DFT results

Hole transport in BaYAgSe₃ in #63 was studied in HSE06+SOC, where its highest power factor over relaxation time (with a coefficient of at least 100 microvolt per K, 300 K) equals 4.3 ×10¹⁰ W/(m K² s).
Na₅ErMo₄O₁₆ in #88 was studied in r2SCAN, where its vibrational free energy (50 K) equals 66 meV/atom, its vibrational free energy (100 K) equals 64 meV/atom, its vibrational free energy (200 K) equals 53 meV/atom, its vibrational free energy (298 K) equals 33 meV/atom, its vibrational free energy (600 K) equals -62 meV/atom and its vibrational free energy (1000 K) equals -243 meV/atom.
Within r2SCAN, CdZnSeS in P3m1 (at 300 K) is found to have a lattice thermal conductivity within one 100 nm grain (a) of 5.6 W/(m K), a lattice thermal conductivity within one 100 nm grain (b) of 5.6 W/(m K) and a lattice thermal conductivity within one 100 nm grain (c) of 3.8 W/(m K).
Hole transport in w-boron monoarsenide was studied in HSE06+SOC, where its Seebeck coefficient at 300 K (doping 1e+18 per cm³) equals 355 μV/K, its Seebeck coefficient at 300 K (doping 1e+19 per cm³) equals 177 μV/K and its Seebeck coefficient at 300 K (doping 1e+20 per cm³) equals 75 μV/K.